Calculated properties

Formula & Space group & Case & Method & Remark & E$_{vac}$ − E$_F$ [eV] & expt. \\
\hline
(1 0 0)-oriented Ti$_2$PtSi$_2$ surface & P4/mbm & 6.2-Å-thick slab & WC & - & 3.75 & - \\
Ta$_4$PtNi & - & (101) thin film, thickness ≈ 8 Å, Cu substituted for the outermost Ni & PBEsol & - & 4.49 & - \\
(0 1 0)-oriented Zr$_2$S$_3$ surface & C2/m & 16.1-Å-thick slab & LDA & - & 4.39 & - \\
Ti4N3 & R-3m & (11-20) surface, 5.9 Å film & r2SCAN & - & 3.08 & - \\
(0 0 1)-oriented TaRh$_2$ surface & I4$_1$/amd & 12.0-Å-thick slab & r2SCAN+SOC & - & 4.80 & - \\
CaY2Ru & - & (110) film, about 10 Å thick (on the ordered crystal's own axes), with Sr for the outermost Ca & HSE06 & - & 2.94 & - \\
(10$\bar{1}$0)-oriented Ru$_3$Ir$_2$Co surface & P$\bar{3}$m1 & 4.6-Å-thick slab & PBEsol & - & 4.94 & - \\
RuPtNi2Al2 & P4mm & (110) surface, 3.9 Å film & LDA & - & 4.91 & - \\
(11$\bar{2}$0)-oriented RhNi$_2$Te$_6$ surface & P$\bar{3}$1m & 6.7-Å-thick slab & r2SCAN+rVV10 & - & 5.08 & - \\
Hf3VS2Se6 & Cm & sheet, 2 layers & rVV10 & - & 5.73 & - \\
(0 1 0)-oriented CaNi$_2$P$_4$ surface & Fddd & 4.6-Å-thick slab & WC & doubtful & 3.83 & - \\
(1 1 0)-oriented Sc$_3$AgIn$_2$ surface & P4/mmm & 4.7-Å-thick slab & r2SCAN & - & 3.71 & - \\
NbRuNiAl & F-43m & (110) surface, 10.7 Å film & PBEsol & - & 4.46 & - \\
Ag7Al & I4/mmm & (100) surface, 8.1 Å film & HSE06 & - & 4.30 & - \\
(1 0 0)-oriented Nb$_5$Bi surface & Cmmm & 4.6-Å-thick slab & PBEsol & - & 4.35 & - \\
LaPtI & - & Te atom occupying an I lattice site in a sheet, 1/8 substitution & PBEsol & doubtful & 4.69 & - \\
(1 1 0)-oriented Sr$_2$Ca$_2$Mg surface & I4/mmm & 14.7-Å-thick slab & rMGGAC & doubtful: the run may have ended in a false, metastable or unconverged electronic or spin state & 2.72 & - \\
(1 1 0)-oriented YAg$_8$ surface & I4/mmm & 12.4-Å-thick slab & r2SCAN+SOC & - & 4.06 & - \\
(11$\bar{2}$0)-oriented VMo$_2$C$_2$ surface & R$\bar{3}$m & 8.9-Å-thick slab & LDA & - & 4.52 & - \\
(1 0 0)-oriented Ag$_4$Cu surface & Cmcm & 7.9-Å-thick slab & r2SCAN & - & 4.14 & - \\
(10$\bar{1}$0)-oriented TaAu$_5$ surface & P$\bar{6}$2m & 17.1-Å-thick slab & r2SCAN & - & 5.18 & - \\
CaMgLa2 & P4/mmm & (110) surface, 14.1 Å film & r2SCAN & - & 2.85 & - \\
(10$\bar{1}$1)-oriented Cu$_2$SnP$_2$ surface & P$\bar{3}$m1 & 5.9-Å-thick slab & SOGGA & - & 4.65 & - \\
(1 0 0)-oriented V$_2$PtSi$_2$ surface & P4/mbm & 12.4-Å-thick slab & HSE06 & doubtful & 4.08 & - \\
WIrCo2 & - & (010) film, about 9 Å thick ({10-10} on the underlying hexagonal axes) & SOGGA & - & 5.09 & - \\
(11$\bar{2}$0)-oriented Ag$_4$Al$_3$ surface & R$\bar{3}$m & 5.8-Å-thick slab & SCAN+rVV10 & - & 4.26 & - \\
(0 1 0)-oriented MnBiO$_4$ surface & Cmmm & 13.5-Å-thick slab & HSE06 & - & 6.04 & - \\
(0 1 0)-oriented PtSbSe surface & Pmn2$_1$ & 5.2-Å-thick slab & r2SCAN+SOC & - & 4.19 & - \\
(1 0 0)-oriented Fe$_7$Si surface & I4/mmm & 7.9-Å-thick slab & r2SCAN & - & 4.82 & - \\
(1 0 0)-oriented BiSb$_3$Te$_6$ surface & Imm2 & 6.5-Å-thick slab & SCAN+rVV10 & - & 4.68 & - \\
(11$\bar{2}$0)-oriented 4H-silver surface & - & 8.6-Å-thick slab & r2SCAN & - & 4.12 & Ag (fcc, Fm-3m): work function = 4.26 eV \\
GdB2 & - & (11-20) film, about 8 Å thick, with Hf for the outermost Gd & PBEsol & - & 4.18 & - \\